Simulation summary

At the r2SCAN level, the potassium zirconium nitride KZr₅N₆ (No. 166) shows a heat of formation of -1.72 eV per atom.